Computed values

Calculations on WP2 (C2/m) with HSE03 yield an electronic density of states near the Fermi level (within about 0.4 eV) of 0.234 states/eV per atom. Calculations on Ga5N3Se3 (Pmm2) with optB88-vdW yield an electronic density of states near the Fermi level (within about 0.4 eV) of 0.070 states/eV per atom. With DFT (PBEsol), we obtain for Ni3HfGe2 (P63/mmc) an electronic density of states near the Fermi level (within about 0.4 eV) of 0.576 states/eV per atom. With HSE06 hybrid DFT, we obtain for Ga4MgBa (P6/mmm) an electronic density of states near the Fermi level (within about 0.4 eV) of 0.382 states/eV per atom. With rev-vdW-DF2, we obtain for neutral vanadium on the Ti site (site 2 of 2) in V2Ti3C5 (C2/m) (simulation box of 30 atoms) an electronic density of states near the Fermi level (within about 0.4 eV) of 0.391 states/eV per atom. With DFT-LDA, we obtain for A15 Nb3Si (Pm-3n) an electronic density of states near the Fermi level (within about 0.4 eV) of 1.103 states/eV per atom. Calculations on Zn substituting for Cu in V4AuCuC2 (P-6m2) (1 in 4) with r²SCAN+rVV10 yield an electronic density of states near the Fermi level (within about 0.4 eV) of 0.630 states/eV per atom. Calculations on V2Ir9Zn (P4/mmm) with r²SCAN+SOC yield an electronic density of states near the Fermi level (within about 0.4 eV) of 0.742 states/eV per atom. Calculations on Ir6NbTi5 (Immm) with r²SCAN+SOC yield an electronic density of states near the Fermi level (within about 0.4 eV) of 0.568 states/eV per atom. With optB88-vdW, we obtain for a neutral native Pt interstitial (Pt_i) in PtZr6Ge2 (P31m) (simulation box of 27 atoms) an electronic density of states near the Fermi level (within about 0.4 eV) of 0.897 states/eV per atom. With DFT (PBEsol), we obtain for Ga substituting for Si (next to 4 Mn and 1 Si) in MnFeSi4 (P4/mmm) (1 in 36) an electronic density of states near the Fermi level (within about 0.4 eV) of 0.521 states/eV per atom, a spin polarisation of the electronic states near the Fermi level of -12.65 %, a net spin magnetic moment per cell of 4.591 μ_B and a maximum spin magnetic moment on a single atom of 0.515 μ_B. With DFT (PBEsol), we obtain for a neutral C interstitial defect (C_i) in GaFe3Si2 (P6/mmm) (simulation box of 36 atoms) an electronic density of states near the Fermi level (within about 0.4 eV) of 0.656 states/eV per atom, a spin polarisation of the electronic states near the Fermi level of -51.59 % and a maximum spin magnetic moment on a single atom of 1.508 μ_B. Calculations on a Sb substitutional on Si (Sb_Si) in Ni9NbSi2 (P4/mmm) (1 in every 8 substituted) with r²SCAN+SOC yield an electronic density of states near the Fermi level (within about 0.4 eV) of 0.534 states/eV per atom. Calculations on a S substitutional on N (S_N) (next to 2 Hf, 2 Ti and 2 Zr) in TiZr2HfN2 (Amm2) (1 in every 8 substituted) with DFT (PBEsol) yield an electronic density of states near the Fermi level (within about 0.4 eV) of 0.495 states/eV per atom. Calculations on Os2Mn8SiGe (C2/m) with DFT (PBEsol) (remark: doubtful: it relaxed to a cell whose proportions differ from the given one's by over 8%) yield an electronic density of states near the Fermi level (within about 0.4 eV) of 1.145 states/eV per atom, a spin polarisation of the electronic states near the Fermi level of -0.90 %, a GH of 79.68 GPa, a Hill Young's modulus EH of 210.6 GPa, a highest phonon frequency at q = 0 for the cell used in the calculation of 337.2 1/cm and a maximum spin magnetic moment on a single atom of 1.779 μ_B. Calculations on OsRuPu2B8 (Amm2) with DFT-LDA (remark: not the ground state) yield an electronic density of states near the Fermi level (within about 0.4 eV) of 0.913 states/eV per atom, a spin polarisation of the electronic states near the Fermi level of 69.46 % and a maximum spin magnetic moment on a single atom of 4.180 μ_B.